Simulation summary

Sr2Pd4Zn3Sn (space group P-4m2) by r2SCAN → states at the Fermi level 0.40 per eV per atom
lanthanum palladium telluride La4PdTe3 (space group Cmmm) by r2SCAN+rVV10 → states at the Fermi level 0.64 per eV per atom
nickel platinum nitride Ni3PtN (space group Pm-3m) by r2SCAN → states at the Fermi level 1.09 per eV per atom
intermetallic Ca4PdAu3 (space group Pmm2) by r2SCAN → states at the Fermi level 0.41 per eV per atom
Mg8InGa2 (space group P-1) by r2SCAN → states at the Fermi level 0.35 per eV per atom
intermetallic SrNi2In3 (space group Cmcm) by r2SCAN → states at the Fermi level 0.57 per eV per atom
Sm3InN (space group Pm-3m) by r2SCAN → states at the Fermi level 0.36 per eV per atom
VCr2Ir3 (space group Cmmm) by r2SCAN → states at the Fermi level 0.62 per eV per atom
intermetallic NiAl (space group P213) by r2SCAN → states at the Fermi level 0.27 per eV per atom
intermetallic La3Au8Al3 (space group C2/m) by r2SCAN → states at the Fermi level 0.48 per eV per atom
gold scandium sulfide AuSc6S4 (space group Cmcm) by r2SCAN → states at the Fermi level 0.56 per eV per atom
Ti3Zn2Ga4 (space group C2/m) by r2SCAN → states at the Fermi level 0.33 per eV per atom
intermetallic Ca3Au (space group Pnma) by r2SCAN → states at the Fermi level 0.87 per eV per atom
lanthanum germanide La2Ge9 (space group Pmmn) by r2SCAN → states at the Fermi level 0.30 per eV per atom
In12Bi3Sb (space group P4/mmm) by r2SCAN+rVV10 → states at the Fermi level 0.48 per eV per atom
intermetallic ScAg3Zn8 (space group P3m1) by r2SCAN → states at the Fermi level 0.35 per eV per atom
intermetallic La2Rh4ZnSn3 (space group P-4m2) by r2SCAN → states at the Fermi level 0.69 per eV per atom
intermetallic SrCaLa2Co (space group P4/mmm) by r2SCAN → states at the Fermi level 0.80 per eV per atom
intermetallic HfZnGa (space group P-6m2) by r2SCAN → states at the Fermi level 0.33 per eV per atom
intermetallic Pd15PtCu4 (space group P4/mmm) by r2SCAN → states at the Fermi level 1.12 per eV per atom
intermetallic TiRhAu2 (space group P4/nmm) by r2SCAN → states at the Fermi level 0.62 per eV per atom
lanthanum platinum silver germanide La2PtAgGe4 (space group Amm2) by r2SCAN → states at the Fermi level 0.33 per eV per atom
intermetallic Ba8Pd3Au2 (space group Cmmm) by r2SCAN → states at the Fermi level 0.62 per eV per atom
Ta2C (space group Pnma) by r2SCAN → states at the Fermi level 0.18 per eV per atom
Ca6Ag5 (space group Immm) by r2SCAN → states at the Fermi level 0.78 per eV per atom
intermetallic LuAu3Al7 (space group R-3c) by r2SCAN → states at the Fermi level 0.18 per eV per atom
ZrZn (space group Pnma) by r2SCAN → states at the Fermi level 0.55 per eV per atom
yttrium rhodium arsenide Y6RhAs2 (space group P-62m) by r2SCAN+rVV10 → states at the Fermi level 0.40 per eV per atom
lanthanum nickel silicide La3Ni4Si2 (space group C2/m) by r2SCAN → states at the Fermi level 0.79 per eV per atom
CrSbSe2 (space group R-3m) by r2SCAN → states at the Fermi level 0.17 per eV per atom
intermetallic Lu3Ru2Hg (space group P4/mmm) by r2SCAN → states at the Fermi level 0.55 per eV per atom
Sr3Au2Sn7 (space group P2/m) by r2SCAN → states at the Fermi level 0.32 per eV per atom